Simulation summary

VCo2NiSi5 (P3m1)
functional: HSE06
density of states within about 0.4 eV of the Fermi level: 0.179 states/eV per atom

ordered YCu2Sn0.5Ge1.5 (C222, #21), Pt atom occupying a Cu lattice site (site 3 of 3), 1 of 12 replaced
functional: r2SCAN
density of states within about 0.4 eV of the Fermi level: 0.309 states/eV per atom

tantalum niobium chromium nitride TaNb2CrN2 (P4/nmm, #129), Mn atom occupying a Cr lattice site, 1 of 8 replaced
functional: HSE06
density of states within about 0.4 eV of the Fermi level: 0.393 states/eV per atom

ordered CaRu2BSn0.5Si1.5 (I4mm, #107)
functional: HSE06
density of states within about 0.4 eV of the Fermi level: 0.224 states/eV per atom
energy of mixing from CaRu2BSi2 and CaRu2BSn2 in the P4/mmm structure: 8.331 meV/atom

Mg-Ti-Rh-In compound Mg2TiRh4In (P4/mmm, #123), neutral vacant Rh site, 32-atom host supercell
functional: BLYP
density of states within about 0.4 eV of the Fermi level: 0.320 states/eV per atom

YB2C2 (P4/mbm, #127), neutral B self-interstitial, 40-atom host supercell
functional: r2SCAN
density of states within about 0.4 eV of the Fermi level: 0.141 states/eV per atom

MgPd5Ga (P4/mmm), neutral Pd-on-Mg antisite, 28-atom cell
functional: rev-vdW-DF2
density of states within about 0.4 eV of the Fermi level: 0.783 states/eV per atom

ordered Sn0.25Ge0.75 (R3m, #160)
functional: PBEsol
density of states within about 0.4 eV of the Fermi level: 0.092 states/eV per atom